First-principles data

Task: estimate the PBEsol result for the (110) surface of zinc oxide (space group I4/m) (thickness t = 11.6 Å).
Answer: electron affinity 4.50 eV
Measurements on ZnO (P63mc) find an electron affinity of 4.2 eV.